Calculated properties

According to the study of a defect (r2SCAN, against HSE06's band edges), a N-for-O substitution (N_O) in BiGaWO6 [P31c, trigonal] has a ΔHf of the defect at EF = E_VBM + Eg/2 in its most favorable growth limit of 2.44 eV.
According to DFT (r2SCAN), the (001) surface of NiCu16ZnGe6 [Pm, monoclinic] (spin-unpolarized) has a surface energy γ of 1.1 J/m².
According to DFT (r2SCAN), Cr3Mn13Si6 [P4mm, tetragonal] has a magnetization M of 0.2 μB/atom.
According to r2SCAN+rVV10, Hg3ZnS4 [P-43m] has a cell volume per atom of 24 Å3/atom.
According to RPBE, the (112) surface of MnCoNiGe [P42/mmc, tetragonal] has a DFT-RPBE adsorption energy E_ads of O of -0.20 eV, a DFT-RPBE adsorption energy E_ads of C of 1.86 eV and a RPBE adsorption energy of C relative to that of O of 2.06 eV.
At the HSEsol level, Be5O4Te [P-421m] shows an enthalpy of formation of -2.3 eV atom⁻¹.
According to the study of a defect (r2SCAN, against HSE06's band edges, with one trapped carrier's self-interaction removed), a Ge-for-As substitution (Ge_As) in GaAl2As2P [Cmc21, orthorhombic] has a ΔHf of the defect at EF = E_VBM + Eg/2 in its most favorable growth limit of 0.67 eV.
According to r2SCAN+U, AgFeO3 [Cmcm, orthorhombic] has a highest magnetic moment on any atom of 3.73 Bohr magnetons, a saturation magnetization of 0.00 T and a ferromagnetic stabilization energy relative to the lowest competing magnetic order of -215.3 meV per magnetic atom.